First-principles data

Formula	Symmetry	Functional	Result
ZnCd3Te4	R3m	GGA-PBEsol	average electron effective mass 0.06 mₑ
Sc$_{2}$Ag$_{3}$	I4/mmm	rev-vdW-DF2	V/N 19.0 Å³ per atom